Computed values

Task: estimate the r²SCAN result for a (101) thin film of Sc2ZrGa2 (ca. 12 Å thick, in the ordered crystal's own setting, outermost Ga sites occupied by In).
Answer: electronic DOS in a window of about ±0.2 eV centered on the Fermi energy 1.026 states/eV per atom

Q: What does rev-vdW-DF2 give for Zr2MoRh (Fm-3m)?
A: The electronic DOS in a window of about ±0.2 eV centered on the Fermi energy is 0.817 states/eV per atom and the average Fermi velocity is 3.731 10⁵ m/s.

Q: What does HSEsol give for Ti5WGe2Si2(100) surface (Cmmm) (thickness t = 3.5 Å)?
A: The electronic DOS in a window of about ±0.2 eV centered on the Fermi energy is 0.714 states/eV per atom.

Task: estimate the r²SCAN result for GdAgSi (P-62m).
Answer: electronic DOS in a window of about ±0.2 eV centered on the Fermi energy 0.147 states/eV per atom, spin polarization near E_F -1.62 %, Voigt–Reuss–Hill shear modulus 54.71 GPa, VRH Young's modulus 136.7 GPa, elastic stiffness coefficient c11 148.5 GPa and elastic stiffness coefficient c12 51.17 GPa

Q: What does PBEsol give for Y4ZnC2Bi(11-20) surface (P-6m2) (thickness t = 7.2 Å)?
A: The electronic DOS in a window of about ±0.2 eV centered on the Fermi energy is 0.369 states/eV per atom.

Task: estimate the r2SCAN+rVV10 result for Ta3Nb4Mn (P4/mmm).
Answer: electronic DOS in a window of about ±0.2 eV centered on the Fermi energy 1.029 states/eV per atom

Q: What does PBEsol give for the (001) surface of V4Al5 (I4/mmm) (3.5 Å film)?
A: The electronic DOS in a window of about ±0.2 eV centered on the Fermi energy is 1.184 states/eV per atom.

Q: What does r2SCAN+D3(BJ) give for TaFeTe2 (P3m1)?
A: The electronic DOS in a window of about ±0.2 eV centered on the Fermi energy is 0.207 states/eV per atom, the average Fermi velocity is 2.100 10⁵ m/s, the spin polarization near E_F is -80.34 % and the largest atomic spin magnetic moment is 1.414 μ_B.